Calculated properties

## NiGe4 in P4/nbm
DFT-PBEsol results
lowest optical phonon at the zone centre (negative if imaginary): -44.74 cm⁻¹